Formula; Space group; System; Theory; Remark; Result
CdZnTe2; P3m1; -; GLLB-SC; -; hole conductivity effective mass (directional harmonic mean) 0.242 m_0
Al3P2As; Cm; -; DFT (PBE); -; "hole conductivity effective mass (directional harmonic mean) 0.305 m_0; E − E(Imm2 ordering) 1.862 meV/atom"
ZrSn3S8; -; freestanding sheet, biaxially strained in plane by -1.2%; DFT-LDA; -; hole conductivity effective mass (directional harmonic mean) 0.339 m_0
CdGeO2; P4mm; at p = 1 GPa; rev-vdW-DF2; doubtful: it relaxed to a cell whose proportions differ from the given one's by over 8%; hole conductivity effective mass (directional harmonic mean) 1.106 m_0
Sb2S3; -; sheet, -1.5% biaxial strain in its plane; optB88-vdW; -; hole conductivity effective mass (directional harmonic mean) 1.441 m_0
CsRbTeI6; F-43m; under uniaxial strain of +4.5% in the [001] direction, other dimensions fixed; DFT (PBEsol); doubtful; hole conductivity effective mass (directional harmonic mean) 0.755 m_0
LaPb2TaO6; C2/m; +3% biaxial strain in the (001) plane, other dimensions held; DFT (PBE); -; hole conductivity effective mass (directional harmonic mean) 0.890 m_0
In4Ga4SSe7; Pm; +2.4% [010] uniaxial strain; PBE+D3(BJ); doubtful: the gap is so narrow that the bands may be inverted; hole conductivity effective mass (directional harmonic mean) 0.119 m_0
spinel zinc indate; Fd-3m; -2% [110] uniaxial strain; DFT (PBEsol); doubtful; hole conductivity effective mass (directional harmonic mean) 1.536 m_0
rock-salt caesium fluoride; Fm-3m; at p = 2 GPa; DFT (r2SCAN); -; hole conductivity effective mass (directional harmonic mean) 1.731 m_0
SnGeC2; Cm; under biaxial strain of +1% in the (001) plane; rev-vdW-DF2; -; hole conductivity effective mass (directional harmonic mean) 0.389 m_0
Li2TaNbO6; R-3; +4.5% biaxial strain in the (0001) plane; DFT (PBE); doubtful; hole conductivity effective mass (directional harmonic mean) 2.059 m_0
Ga2InBN4; Pm; -; DFT (PBEsol); doubtful; hole conductivity effective mass (directional harmonic mean) 0.456 m_0
GeSi5N8; Pm; +2.25% shear, axes [001] and [010]; DFT (PBEsol); -; hole conductivity effective mass (directional harmonic mean) 1.027 m_0
Sn3S5Se; P3m1; -; DFT-LDA; -; hole conductivity effective mass (directional harmonic mean) 0.542 m_0
Na2LiS3; Amm2; under biaxial strain of -1% in the (001) plane; DFT (r2SCAN); -; hole conductivity effective mass (directional harmonic mean) 0.880 m_0
W4Se5Te3; Cm; under biaxial strain of +1.6% in the (100) plane; PBE+D3(BJ); -; "hole conductivity effective mass (directional harmonic mean) 0.901 m_0; E(ε) − E(0) 6.503 meV/atom; average in-plane stress (tensile positive) 2.996 GPa"
KLaZrTiO6; P2/m; -; WC; doubtful; hole conductivity effective mass (directional harmonic mean) 1.388 m_0
In2GaAl3N6; Cm; under biaxial strain of +1.5% in the (001) plane; DFT (PBE); doubtful; hole conductivity effective mass (directional harmonic mean) 0.569 m_0
CuGaSiO4; Cc; under biaxial strain of +1% in the (001) plane; DFT (r2SCAN); doubtful; hole conductivity effective mass (directional harmonic mean) 4.577 m_0
YTaBr2Cl6; P1; -; PBE+D3(BJ); doubtful; hole conductivity effective mass (directional harmonic mean) 2.398 m_0
MgZn7O8; P3m1; -; DFT (PBEsol); -; hole conductivity effective mass (directional harmonic mean) 0.568 m_0
ZrHfTi2O8; P-1; under biaxial strain of +2% in the (001) plane, other dimensions fixed; DFT (PBE); -; "hole conductivity effective mass (directional harmonic mean) 3.944 m_0; E(ε) − E(0) 11.50 meV/atom; average in-plane stress (tensile positive) 7.870 GPa"
HfZrS4; P3m1; -; LDA (VWN); -; hole conductivity effective mass (directional harmonic mean) 0.754 m_0